According to ωB97M-V/SMD//B3LYP-D4, intermediate, oxidation of Si-Si in Si(SiH3)F2-SiH3 by H2O2 (aq), cluster model of Si (6 further explicit waters, etchant at 1 mol/L, multistep oxidation; at this point: adduct) has a Si-Si Wiberg bond order (bond to the leaving group) of 0.89, an intrinsic atomic orbital charge on the central Si of 1.18 e, an intrinsic atomic orbital charge on the leaving Si of 0.30 e and a Si-O Wiberg bond order (new bond) of 0.47.
According to ωB97M-V/SMD//B3LYP-D4, the intermediate in the aqueous oxidation of the Si-Si bond of SiH(OSiH3)2-SiH3 (a cluster model of silicon's native oxide) by H2O2 with F⁻ (3 further explicit waters, etchant at 1 mol/L, its parts already together, multistep oxidation; at this point: adduct) has a Si-Si Wiberg bond order (bond to the leaving group) of 0.89, an intrinsic atomic orbital charge on the central Si of 1.21 e and an intrinsic atomic orbital charge on the leaving Si of 0.29 e.